We ran r2SCAN on NbW4Mo (space group C2/m) and found that its minimum distance from Nb to its nearest neighbors is 2.752 Å and its largest Nb–ligand distance in the first coordination shell is 2.773 Å.